Simulation summary

compound & symmetry & case & theory & nearest-neighbour Ni–O distance, charge state 0 [Å] & Ni dopant offset from the lattice site at q = 0 [Å] \\
\hline
MgZnO2 & Pmc21 & Ni at the Zn position, alloy with ordered site occupancies & r2SCAN & 1.98 & 0.06 \\